Computed values

Task: estimate the DFT-LDA result for SrMg$_2$AuAg (Fmm2).
Answer: density of states within about 0.4 eV of the Fermi level 0.494 states/eV per atom

Q: What does SG4 give for ordered Mo$_{0.5}$W$_{1.5}$Nb (P4/mmm)?
A: The density of states within about 0.4 eV of the Fermi level is 0.499 states/eV per atom.

Task: estimate the r2SCAN meta-GGA result for ordered HgSn$_{0.5}$Ge$_{0.5}$As$_2$ (I$\bar{4}$2m).
Answer: density of states within about 0.4 eV of the Fermi level 0.150 states/eV per atom and highest zone-centre vibration of the computed cell 251.7 cm⁻¹

Task: estimate the optB86b-vdW result for SrPtGe3 (Fmm2).
Answer: density of states within about 0.4 eV of the Fermi level 0.327 states/eV per atom

Task: estimate the DFT (PBEsol) result for MgAgSeSO$_6$ (Cm).
Answer: density of states within about 0.4 eV of the Fermi level 0.237 states/eV per atom, shear modulus (Hill average) 20.39 GPa, Young's modulus (Hill average) 54.18 GPa, highest zone-centre vibration of the computed cell 1083 cm⁻¹, Poisson's ratio (Hill average) 0.328 and longitudinal speed of sound in a polycrystal 4.479 km/s

Q: What does optB88-vdW give for HfTaMn$_2$ (P4/mmm)?
A: The density of states within about 0.4 eV of the Fermi level is 0.887 states/eV per atom and the largest spin moment on one atom is 0.002 μB.

Q: What does r2SCAN+rVV10 give for Y$_2$PTe (C2/m)?
A: The density of states within about 0.4 eV of the Fermi level is 0.343 states/eV per atom.

Q: What does DFT-LDA give for SnSi$_4$Ge$_2$C$_3$ (Cm)?
A: The density of states within about 0.4 eV of the Fermi level is 0.095 states/eV per atom.

Task: estimate the DFT-LDA result for Ca$_2$RuIrGaSi (Pmm2).
Answer: density of states within about 0.4 eV of the Fermi level 0.391 states/eV per atom

Q: What does DFT (PBEsol) give for NbP (I41md)?
A: The density of states within about 0.4 eV of the Fermi level is 0.256 states/eV per atom.

Q: What does r2SCAN meta-GGA give for In$_4$B$_2$As$_3$Sb$_3$ (P3m1) (in the unit cell of Ga$_4$B$_2$As$_3$Sb$_3$)?
A: The density of states within about 0.4 eV of the Fermi level is 0.195 states/eV per atom.

Q: What does r2SCAN meta-GGA give for CrIrAu$_2$ (P4/mmm)?
A: The density of states within about 0.4 eV of the Fermi level is 0.873 states/eV per atom, the spin polarisation near the Fermi level is 65.08 %, the highest zone-centre vibration of the computed cell is 220.2 cm⁻¹, the largest spin moment on one atom is 3.547 μB and the energy of mixing from CrIr3 and CrAu3 in the Pm-3m structure is 253.9 meV/atom.